DFT results

Crystal & Symmetry & Case & Functional & Remark & Result \\
\hline
amorphous In-Ga-Zn oxide (In:Ga:Zn = 1:1:2) & - & O atom (bonded to 1 Ga and 3 Zn; 2.94 Å from the defect) at an O vacancy (charge 0; the missing O was bonded to 1 In, 1 Ga and 2 Zn; nearest metals Zn at 1.8 Å, In at 1.9 Å, Zn at 1.9 Å, Ga at 2.5 Å and Zn at 3.4 Å) & HSE06 on r2SCAN geometries & such values missed their lab check; a learned potential made the glass; the sign means little, as η is near 1 & C_Q (e²qQ/h) of ¹⁷O 3.07 MHz \\
amorphous 4:1:1 indium-gallium-zinc oxide & - & O atom (bonded to 3 In; 2.64 Å from the defect) at interstitial H (charge +1; as a hydroxyl; nearest metals In at 2.5 Å, In at 2.5 Å, In at 2.8 Å, In at 3.0 Å and In at 3.3 Å) & HSE06 on r2SCAN geometries & such values missed their lab check; a learned potential made the glass & C_Q (e²qQ/h) of ¹⁷O 4.45 MHz \\
cubic AlAs$_{8}$Ga$_{7}$ & F$\bar{4}$3m, #216 & Rh replacing Al, alloy with an ordered atomic arrangement & r2SCAN with HSE06 band edges & a lower state may be missing; such peaks were too low in GaN & free-to-bound emission peak (radiative hole capture, initial q = -1) 0.77 eV \\
defect complex V_O + 2 H near the heterointerface of an amorphous HfO$_{2}$ film on amorphous SiO$_{2}$ & - & at a depth of 2.7 Å in amorphous HfO$_{2}$ from interface 1 & HISS & one site in one model; includes a wider rearrangement of the stack; a lower structure may be missing; not checked against measurements & passivation reaction energy referenced to H$_{2}$ molecules, with the Fermi level at mid-gap of amorphous HfO$_{2}$ (negative = exothermic) -0.39 eV \\